Simulation summary

Q: What does r²SCAN+rVV10 give for rhombohedral PtTe (0001) on top of trigonal ZrS$_2$ (0001) (remark: this method failed a lab check: work of separation)?
A: The work of separation (WoS) is 0.33 J m-2.

Q: What does HSE06+SOC give for In$_{0.1875}$Ga$_{0.8125}$P$_{0.5625}$Sb$_{0.4375}$/InP on InP(001)?
A: The barrier height for electrons going from the first layer to the second layer is -0.307 eV, the barrier height for holes going from the first layer to the second layer is 0.671 eV, the calculated bandgap of the first layer is 1.020 eV and the calculated bandgap of the second layer is 1.384 eV.

Q: What does r²SCAN+rVV10 give for TiSi$_2$ (111) (Fddd) on top of cubic TiW (110) [bcc (110)]?
A: The work of separation (WoS) is 3.79 J m-2, the closest atomic contact across the interface is 2.37 Å and the Φ(film) − Φ(substrate) is -0.03 eV.

Task: estimate the r²SCAN+rVV10 result for orthorhombic Zn$_2$SnO$_4$ (010) [spinel (110)] on top of rhombohedral GeTe (11$\bar{2}$0).
Answer: work of separation (WoS) 1.40 J m-2, closest atomic contact across the interface 1.91 Å and potential step due to the interface dipole -0.50 eV

Q: What does r²SCAN with HSE06 band edges give for the Cr$_3$Si/Si (001) interface, with segregated As (remark: this method failed its lab check)?
A: The φ$_{Bn}$ is 0.51 eV and the φ$_{Bp}$ is 0.61 eV.

Task: estimate the DFT-r2SCAN result for the MoSi$_2$/Si (111) interface, with segregated Au.
Answer: interfacial energy 1.53 J m-2

Task: estimate the DFT-r2SCAN result for Ti3Cu4 on CdS(000-1).
Answer: interfacial energy -0.91 J m-2

Task: estimate the r²SCAN+rVV10 result for Co (0001)/WSi$_2$ (001) (remark: this method failed its lab check).
Answer: interfacial cleavage energy 4.09 J m-2, W$_{adh}$ (upper limit 2 × metal surface energy) 4.09 J m-2 and Young–Dupré contact angle 53 deg